Calculated properties

At the PET-MAD-S 1.6 (machine-learned potential) level, Ge₂SbGaS₅ in No. 156 (remark: doubtful: it includes the strain energy of another functional's geometry) shows an enthalpy of formation of -0.3 eV atom⁻¹. At the PET-OMat-S (machine-learned potential) level, Ti₄MoN₅ in No. 187 shows an enthalpy of formation of -1.3 eV atom⁻¹. According to GGA-PBEsol, BaHfO₂Cl₂ in No. 99 has an enthalpy of formation of -2.7 eV atom⁻¹. According to SevenNet-l3i5 (machine-learned potential), B₃P₂N in No. 36 (remark: doubtful: it relaxed to a cell whose proportions differ from the given one's by over 8%) has an enthalpy of formation of -0.3 eV atom⁻¹. According to rVV10, Re4S2Se3Te3 in P3m1 has an enthalpy of formation of 0.0 eV atom⁻¹. According to PET-OMat-S (machine-learned potential), Al₂Ir in No. 123 has an enthalpy of formation of -0.7 eV atom⁻¹. At the PBE+U level, Ba₂CrSi₂O₈ in No. 32 shows an enthalpy of formation of -3.1 eV atom⁻¹. According to GGA-PBE, Cr₂Nb₄Ge₅ in No. 72 has an enthalpy of formation of -0.3 eV atom⁻¹. At the PET-OMat-S (machine-learned potential) level, AgCuCo in P3m1 (remark: not the ground state) shows an enthalpy of formation of 0.3 eV atom⁻¹. At the r²SCAN+rVV10 level, GeBiSb₃Te₇ in No. 156 shows an enthalpy of formation of -0.1 eV atom⁻¹. According to r²SCAN, Ba₂ZrTiO₆ in No. 123 has an enthalpy of formation of -3.5 eV atom⁻¹. At the GGA-PBEsol level, K₄AsF in No. 166 shows an enthalpy of formation of -1.0 eV atom⁻¹. At the WC level, MgSnSeTe in No. 160 shows an enthalpy of formation of -0.7 eV atom⁻¹. According to r²SCAN, NaLi₃H₄ in No. 47 has an enthalpy of formation of -0.4 eV atom⁻¹. At the MACE-MPA-0 (machine-learned potential) level, Hg6ZnS7 in I-4m2 shows an enthalpy of formation of -0.2 eV atom⁻¹. According to r²SCAN, Al₃As₂Sb in No. 119 (remark: doubtful: it includes the strain energy of another functional's geometry) has an enthalpy of formation of -0.5 eV atom⁻¹. At the PET-OMat-S (machine-learned potential) level, MnSnH3 in Cmcm (remark: doubtful: it includes the strain energy of another functional's geometry) shows an enthalpy of formation of 0.2 eV atom⁻¹. At the GGA-PBEsol level, Mn₂HgTe₃ in No. 119 (ferromagnetic) shows an enthalpy of formation of 0.0 eV atom⁻¹. According to rev-vdW-DF2, Ga2InB3Sb6 in P3m1 has an enthalpy of formation of 0.3 eV atom⁻¹. At the PET-OMat-S+D3(BJ) (machine-learned potential) level, Ga₃BAs₃Sb in No. 8 shows an enthalpy of formation of 0.0 eV atom⁻¹. According to GGA-PBEsol, cadmium metastannate in No. 12 (remark: doubtful: it includes the strain energy of another functional's geometry) has an enthalpy of formation of -1.4 eV atom⁻¹. At the PET-OMat-S (machine-learned potential) level, Mn₂CoPtNi₁₂ in No. 139 shows an enthalpy of formation of -0.1 eV atom⁻¹. According to SevenNet-0 (machine-learned potential), CdS in P-6m2 (remark: doubtful: it includes the strain energy of another functional's geometry) has an enthalpy of formation of -0.4 eV atom⁻¹. When CdS (P63mc) is measured, the formation enthalpy is -161.9 kJ/mol (single crystal, 298 K). According to r²SCAN+rVV10, WMoTe4 in P-3m1 (remark: doubtful: it includes the strain energy of another functional's geometry) has an enthalpy of formation of -0.2 eV atom⁻¹.